First-principles data

MgO (space group Fm-3m, No. 225), sheared along [1-10] on (111), cell otherwise free to relax by r²SCAN -> separation of the magnesium–oxygen neighbours most extended by the load when sheared to 0% strain 2.098 Å, separation of the magnesium–oxygen neighbours most extended by the load when sheared to 1.4% strain 2.111 Å, separation of the magnesium–oxygen neighbours most extended by the load when sheared to 3.5% strain 2.133 Å, separation of the magnesium–oxygen neighbours most extended by the load when sheared to 7% strain 2.173 Å, separation of the magnesium–oxygen neighbours most extended by the load when sheared to 10.5% strain 2.217 Å, separation of the magnesium–oxygen neighbours most extended by the load when sheared to 14% strain 2.265 Å